First-principles data

Crystal & Space group & System & Method & Remark & Result \\
\hline
cubic boron monoarsenide & F-43m & C dopant on an As site, q = -1 & r2SCAN & - & distance from C to B (the 4 nearest B) 1.72 Å; stretching force constant between C and B (the 4 nearest B) 5.4 eV/Å² \\
β-Si3N4(0001) with 6.0 NH2 and 6.0 NH per nm² & - & etch step (*N)2(*NH)SiF + HF(g) + HF(g) → (*N)(*NH)SiF2 + *NH + HF(g) (HF breaking the Si-N back bond (to *N), with a second HF as the proton's relay), 1.50 nm² cell & r2SCAN+rVV10 & - & length of the new Si-F bond in the product 1.60 Å; length of the new N-H bond in the product 1.01 Å \\
amorphous InGaZnO4 of low density (5.53 g/cm³) & - & In atom (bonded to 5 O at 2.03 to 2.40 Å), defect-free, quenched sample 1 & HSE06 on r2SCAN geometries & such values missed their lab check, which had only other elements; a learned potential made the glass; the sign means little, as η is near 1 & quadrupole coupling C_Q of ¹¹⁵In 268 MHz \\
Zn$_{2}$SiO$_{4}$ in the amorphous state & - & reaction Si-O + H2O → Si-OH + H-O of one molecule with one Si-O bond, at a representative 1.62 Å Si–O bond, with the attacked Si coordinated by 4 O, and the leaving O by 1 Si and 2 Zn at 120° and 141° to that bond & r2SCAN+rVV10 & a learned potential made the glass; the attacked bond doesn't fully break & computed gap of the cell at Γ (in the product) 2.70 eV \\
Ni–ring bond cleavage in adsorbed Ni(cyclo[C(CHCH$_{3}$)CHCHCHCH]) on Ni(111), giving Ni* and cyclo[C(CHCH$_{3}$)CHCHCHCH]* & - & - & optB88-vdW//rev-vdW-DF2 & the same calculation in rev-vdW-DF2 missed its lab check & activation barrier from the adsorbed reactant 0.32 eV \\
gaseous GeH3(OiPr) & - & name: isopropoxygermane & B2GP-PLYP-D3(BJ)//ωB97X-D3(BJ) & not checked against measurements; the ion is at best metastable & adiabatic electron affinity -0.72 eV; anion vertical detachment energy 1.15 eV \\
gaseous MoO2S & - & name: dioxosulfidomolybdenum & ωB97X-D3(BJ) & - & harmonic wavenumber (mode 1 of 6 in ascending order) 203 cm-1; harmonic wavenumber (mode 2 of 6 in ascending order) 252 cm-1; harmonic wavenumber (mode 3 of 6 in ascending order) 337 cm-1; harmonic wavenumber (mode 4 of 6 in ascending order) 590 cm-1; harmonic wavenumber (mode 5 of 6 in ascending order) 1016 cm-1; harmonic wavenumber (mode 6 of 6 in ascending order) 1058 cm-1 \\
the gas-phase reaction AlH2(CF3) → AlH2 + CF3 & - & - & a collision-limit estimate on PBE0-D3(BJ) & not checked against measurements & log10 of an upper bound on the high-pressure rate constant in s⁻¹ (200 °C) -16.5; log10 of an upper bound on the high-pressure rate constant in s⁻¹ (300 °C) -10.7; log10 of an upper bound on the high-pressure rate constant in s⁻¹ (400 °C) -6.5 \\